r2SCAN meta-GGA gives Cu3Se4 (space group No. 12) a D(EF) of 0.53 per eV per atom.

r2SCAN+rVV10 gives CaLaY2Bi4 (space group P2/m) a D(EF) of 0.38 per eV per atom.

r2SCAN+U gives KTi3Si2O(PO4)6 (space group P-31c) a D(EF) of 0.28 per eV per atom.

r2SCAN meta-GGA gives MoCrAl2B2 (space group No. 38) a D(EF) of 0.24 per eV per atom.